r²SCAN gives Ca2 Ni1 Rh1 Sn2 (Pmc21, no. 26) a volume of 21.3 Å³/atom.

r²SCAN gives Cu4 Pt7 Rh1 (P-3m1, no. 164) a site moments (Rh) of 0.61 μB.

r²SCAN predicts that Hf5Zr5Sn6 (Amm2) has a states at the Fermi level of 0.48 per eV per atom.

r²SCAN predicts that Ga1 Hf1 Zr1 (Fmmm, no. 69) has an electrons per atom (filled shells, Hf 5d) of 2.9, a band centre from the Fermi level (filled shells, Hf 5d) of -1.20 eV, an electrons per atom (filled shells, Zr 4d) of 3.1, a band centre from the Fermi level (filled shells, Zr 4d) of -1.14 eV, an electrons per atom (filled shells, Ga 4s) of 1.1 and a band centre from the Fermi level (filled shells, Ga 4s) of -6.47 eV.

r²SCAN predicts that Co2 Ga1 Sc1 Y1 (Imm2, no. 44) has an electrons per atom (filled shells, Ga 4s) of 1.2, a band centre from the Fermi level (filled shells, Ga 4s) of -6.93 eV, an electrons per atom (filled shells, Ga 4p) of 2.6 and a band centre from the Fermi level (filled shells, Ga 4p) of -2.69 eV.

r²SCAN+U gives Cl2 F2 K1 V1 (Cmmm, no. 65) a theoretical least direct gap of 1.57 eV.

r²SCAN gives Ag2 Au4 Zn1 (Cmmm, no. 65) a field gradient Vzz (Ag) of -1.88 ×10²¹ V/m², a field gradient's asymmetry (Ag) of 0.90, a field gradient Vzz (Zn) of -1.97 ×10²¹ V/m², a field gradient's asymmetry (Zn) of 0.01, a quadrupole coupling size (Zn) of 5.81 MHz and a highest NQR line (Zn) of 1.74 MHz.

r²SCAN predicts that Pt3 Rh1 V2 (Pmm2, no. 25) has a states at Fermi level with spin-orbit coupling of 0.71 per eV per atom and a cohesive energy with spin-orbit coupling of 5.53 eV/atom.

r²SCAN gives Ir1 Rh2 Sc3 Sn3 (P-62m, no. 189) a wavelength (dip in reflectance) of 440 nm and a reflectance (dip in reflectance) of 45 %.

r²SCAN+rVV10 shifted to the HSE06 gap gives As1 Cs3 Se4 (Pnma, no. 62) a theoretical onset above band gap of 0.19 eV, an onset of direct absorption at 10 per μm of 2.80 eV, a direct absorption at 589 nm of 0.00 per μm and an efficiency of an ideal solar cell 0.5 μm thick by direct absorption of 9.3 %.

r²SCAN predicts that Cu1 La2 Pt2 (C2/m, no. 12) has a reflectance (450 nm) of 45 %, a reflectance (550 nm) of 45 %, a reflectance (633 nm) of 49 % and a reflectance (650 nm) of 50 %.

r²SCAN+rVV10 gives As5 La8 Sn1 (I-4, no. 82) a states at the Fermi level of 0.82 per eV per atom.

r²SCAN+rVV10 predicts that Au1 Rb2 Sb1 (Cmcm, no. 63) has an electron mass (along c) of 0.26 m_e, an electron mass (along a) of 0.56 m_e and an electron mass (along b) of 0.66 m_e.

r²SCAN gives Mn2 Si2 Tb1 (I4/mmm, no. 139) a states at the Fermi level of 0.62 per eV per atom.

r²SCAN predicts that Co2 Ga2 Ni1 (Cmcm, no. 63) has a bulk modulus of 178 GPa.

r²SCAN+rVV10 predicts that Bi1 La4 Se3 (Pmmm, no. 47) has a band centre from the Fermi level (filled shells, Bi 6p) of -2.48 eV, an electrons per atom (filled shells, Se 4p) of 4.5 and a band centre from the Fermi level (filled shells, Se 4p) of -4.39 eV.

r²SCAN predicts that RaAg2SiS4 (I222) has a nearest neighbours (Si–S) of 2.14 Å, a nearest neighbours (Ag–S) of 2.48 Å and a nearest neighbours (Ra–S) of 3.34 Å.

r²SCAN gives Ga3 Pt4 Sc1 Y2 (P-4m2, no. 115) a width of hyperbolic range of 0.00 eV and a mean interband ε2 from 800 to 2500 nm of 38.

r²SCAN predicts that Zr3Ir2PdZnGa2 (Amm2) has a plasma frequency of 3.39 eV, a rms Fermi velocity of 4.24 ×10⁵ m/s, a resistivity times mean free path of 19.9 ×10⁻¹⁶ Ω m², a lowest plasma frequency of 2.15 eV, a highest plasma frequency of 4.94 eV and a resistivity times mean free path along best axis of 10.7 ×10⁻¹⁶ Ω m².

r²SCAN predicts that Ba1 Ca2 Mg1 (I4/mmm, no. 139) has a states at the Fermi level of 1.11 per eV per atom.

r²SCAN gives Au4 Ca1 Y1 (Amm2, no. 38) a volume of 21.4 Å³/atom.

r²SCAN+U predicts that Cs2 I6 Li1 Np1 (R-3m, no. 166) has a sizes of spin moments (with spin-orbit coupling, Np) of 3.72 μB and a net spin moment (with spin-orbit coupling) of 3.89 μB per formula unit.

r²SCAN+rVV10 shifted to the HSE06 gap predicts that Am1 I6 Rb1 (P-1, no. 2) has a refractive index at 589 nm (at 33° from b) of 1.87, a refractive index at 589 nm (at 33° from c) of 2.00 and a refractive index at 589 nm (at 44° from a) of 4.06.

r²SCAN gives Cs2Zn(SO4)2·6H2O Tutton's salt an electron mass (at 5° from c) of 0.49 m_e, an electron mass (at 5° from the normal to the bc plane) of 0.51 m_e and an electron mass (along b) of 0.52 m_e.

r²SCAN gives Cu1 Ir1 La2 (P4/mmm, no. 123) an electrons per atom (filled shells, Cu 3d) of 9.7 and a band centre from the Fermi level (filled shells, Cu 3d) of -3.03 eV.

r²SCAN predicts that In2 Mg5 (Ibam, no. 72) has an elastic constant (C44) of 23.5 GPa, an elastic constant (C55) of 30.0 GPa and an elastic constant (C66) of 14.9 GPa.

r²SCAN predicts that As1 Cu1 Ge1 Zr1 (P4/nmm, no. 129) has a quadrupole coupling size (Cu) of 4.12 MHz, a highest NQR line (Cu) of 2.06 MHz, a field gradient Vzz (Ge) of 8.33 ×10²¹ V/m², a field gradient's asymmetry (Ge) of 0.00, a quadrupole coupling size (Ge) of 39.5 MHz and a highest NQR line (Ge) of 6.58 MHz.

r²SCAN+rVV10 gives Mo3 Se6 Te2 W1 (P-6m2, no. 187) a mean Bader charge (W) of 0.67 e, a mean Bader charge (Mo) of 1.08 e, a mean Bader charge (Te) of -0.32 e and a mean Bader charge (Se) of -0.55 e.

r²SCAN predicts that Ag5 Au1 Zn2 (Pbam, no. 55) has a nearest neighbours (Au–Zn) of 2.78 Å and a nearest neighbours (Ag–Ag) of 2.83 Å.

r²SCAN+U predicts that CuMg14FeO16 (P4/mmm) has a plasma frequency of 1.06 eV, a rms Fermi velocity of 2.54 ×10⁵ m/s, a resistivity times mean free path of 135 ×10⁻¹⁶ Ω m², a lowest plasma frequency of 0.07 eV, a highest plasma frequency of 1.84 eV and a resistivity times mean free path along best axis of 46.0 ×10⁻¹⁶ Ω m².

r²SCAN+rVV10 gives C13H21NO4S (C2, no. 5) a nearest neighbours (H–O) of 0.97 Å, a nearest neighbours (C–H) of 1.08 Å, a nearest neighbours (C–O) of 1.41 Å, a nearest neighbours (O–S) of 1.44 Å, a nearest neighbours (C–N) of 1.45 Å and a nearest neighbours (C–C) of 1.51 Å.

r²SCAN+rVV10 predicts that VS4I (P-1) has a net moment of 0.00 μB/atom.